DFT-PBEsol gives tetragonal Co3PtIr2 (space group P4/mmm) a volume of 12 Å³ per atom.
HISS predicts that the (10-10) facet of hexagonal NaGeP (space group P63mc) (film thickness 12.5 Å) (remark: doubtful: it includes the strain energy of another functional's geometry) has a surface energy of 0.9 J/m².
DFT-PBEsol predicts that cubic InFe2Nb (space group Fm-3m) has a lowest optical phonon at the zone centre (negative if imaginary) of 190.9 cm⁻¹.
TM gives quadruple perovskite Cu3Ru4LaO12 a density of states within about 0.4 eV of the Fermi level of 0.769 states/eV per atom.
DFT-HSE06 predicts that the (010) facet of monoclinic Ba2N2At (space group C2/c) (film thickness 4.4 Å) (remark: doubtful: it includes the strain energy of another functional's geometry) has a surface energy of 0.4 J/m².
DFT-r2SCAN predicts that orthorhombic Y2CaO4 (space group Cmcm) has a bulk modulus of 131 GPa.
DFT-r2SCAN gives orthorhombic Au14MnGe (space group Amm2) a density of states within about 0.4 eV of the Fermi level of 0.338 states/eV per atom, a spin polarisation near the Fermi level of -3.78 % and a largest spin moment on one atom of 4.371 μB.
r2SCAN+D3(BJ)-ATM predicts that Zr substituting for Lu (site 2 of 3) in Lu2Te3 (space group R-3) (1 in 12) has a net spin moment of the cell of 1 μB and a largest spin moment on one atom of 0.531 μB.
HSE12 gives a selenium-for-sulfur substitution (Se_S) (site 2 of 2) in tetragonal Sc4CS3 (space group I4/mmm) (1 in every 12 substituted) a density of states within about 0.4 eV of the Fermi level of 0.272 states/eV per atom.
DFT-r2SCAN gives the (100) facet of tetragonal PtV7 (space group I4/mmm) (film thickness 8.4 Å) a work function of 4.8 eV.
MS1 gives monoclinic In6GaAlN6As2 (space group Cm) (remark: doubtful: it includes the strain energy of another functional's geometry) an energy of mixing from AlIn3N3As and GaIn3N3As in the Pm structure of -0.308 meV/atom.
HSE12s gives the (101) facet of tetragonal Pb2AlTi5 (space group I4/mcm) (film thickness 11.6 Å) a density of states within about 0.2 eV of the Fermi level of 0.749 states/eV per atom.
DFT-PBEsol predicts that an aluminum-for-copper substitution (Al_Cu) in beta-CuCNS (space group P63mc) (1 in every 18 substituted) (remark: doubtful) has a substitution energy of 2.3 eV.
SevenNet-l3i5 (machine-learned potential) predicts that trigonal GaYGe (space group P3m1) has a shear modulus (Hill average) of 24.99 GPa, a Young's modulus (Hill average) of 67.29 GPa, an elastic constant C11 of 122.8 GPa, an elastic constant C12 of 67.32 GPa, an elastic constant C13 of 49.84 GPa and an elastic constant C33 of 91.43 GPa.
DFT-r2SCAN gives Pt substituting for Ni (site 1 of 2) in La4Ni3O8 (space group I4/mmm) (1 in 6) a density of states within about 0.4 eV of the Fermi level of 0.089 states/eV per atom, a net spin moment of the cell of 3.996 μB and a largest spin moment on one atom of 0.937 μB.
HSEsol predicts that monoclinic AuAgC2N2S2 (space group Cc) has a theoretical band gap of 3.3 eV.
DFT-HSE06 gives a vanadium-for-titanium substitution in monoclinic TiAg2BaF8 (space group P2/m) (1 in every 4 substituted) a theoretical widest gap near the Fermi level of 3.196 eV, a theoretical gap between filled and empty levels of 3.196 eV, a net spin moment of the cell of 1 μB and a largest spin moment on one atom of 0.829 μB.
DFT-HSE06 gives the (0001) facet of rhombohedral GaIn8Mg6 (space group R-3) (film thickness 12.2 Å) a work function of 3.9 eV.
r2SCAN-L gives a neutral platinum-site vacancy (V_Pt) (site 2 of 4) in tetragonal AgPt9Ta2 (space group P4/mmm) (simulation box of 24 atoms) a density of states within about 0.4 eV of the Fermi level of 0.414 states/eV per atom.
DFT-HSE06 gives the (110) facet of cubic Zn2ZrMg (space group Fm-3m) (film thickness 11.5 Å) a theoretical band gap of 0.0 eV.
DFT-r2SCAN gives the (0001) facet of trigonal In2Te (space group P-3m1) (film thickness 11.0 Å) a density of states within about 0.2 eV of the Fermi level of 0.387 states/eV per atom.
DFT-r2SCAN gives a neutral indium-site vacancy (V_In) (next to 10 In and 2 Y) in cubic In7Y (space group Fm-3m) (32-atom supercell, Y-rich conditions) a formation energy of 0.3 eV.
AM05 gives a tin-for-selenium substitution (Sn_Se) in rock-salt magnesium selenide (space group Fm-3m) (1 in every 27 substituted) a net spin moment of the cell of 1.999 μB and a largest spin moment on one atom of 0.765 μB.
DFT (LDA) predicts that a sheet of monoclinic V2MnS6 (space group C2/m) (1 layer thick) has a theoretical band gap of 0.0 eV.
SevenNet-0 (machine-learned potential) predicts that Ga2Al2Sb3P (space group Pm) has a longitudinal speed of sound in a polycrystal of 4.087 km/s, a transverse speed of sound in a polycrystal of 2.045 km/s and an elastic Debye temperature of 226.4 K.
HISS predicts that V substituting for Ag in AgInSe2 (space group R-3m) (1 in 7) (remark: doubtful: the moment doesn't fit the electron count, so bands are partly filled on this k-mesh) has a theoretical widest gap near the Fermi level of 0.479 eV, a theoretical gap between filled and empty levels of 0.000 eV, a net spin moment of the cell of 3 μB and a largest spin moment on one atom of 2.792 μB. When undoped AgInSe2 (chalcopyrite, I-42d) is measured, the band gap is 1.24 eV (direct).
DFT-PBEsol predicts that the (100) surface of Co3PdNi3 (space group I4mm) (3.8 Å film) has a density of states within about 0.2 eV of the Fermi level of 1.321 states/eV per atom, a spin polarisation near the Fermi level of -76.75 % and a largest spin moment on one atom of 1.960 μB.
vdW-DF-C09 gives a zinc-for-silver substitution (Zn_Ag) (site 3 of 4) in monoclinic In6Ag4Au5 (space group Cm) (1 in every 12 substituted) a density of states within about 0.4 eV of the Fermi level of 0.347 states/eV per atom.
HISS predicts that a silver-for-potassium substitution (Ag_K) in cubic GaLiK2F6 (space group Fm-3m) (1 in every 6 substituted) has a theoretical widest gap near the Fermi level of 7.082 eV and a theoretical gap between filled and empty levels of 7.082 eV.
DFT-r2SCAN predicts that FeSi2 (space group Fm-3m) has a lattice constant a of 5.343 Å, a density of 4.877 g/cm³, a mean distance to the nearest neighbour of 2.314 Å and a shortest distance between two atoms of 2.314 Å. When it is measured, a = 5.43 Å (γ, cubic CaF2 type, metastable phase). When FeSi2 (β, Cmce) is measured, the density is 4.93 g/cm³ (300 K).
DFT-PBEsol predicts that a neutral tungsten-on-zinc antisite defect (W_Zn) in tetragonal ZnWNb6 (space group I4/mmm) (simulation box of 32 atoms) has a density of states within about 0.4 eV of the Fermi level of 0.936 states/eV per atom.
vdW-DF predicts that tetragonal ZnCo2Sc3 (space group P4/mmm) has a density of states within about 0.2 eV of the Fermi level of 0.580 states/eV per atom.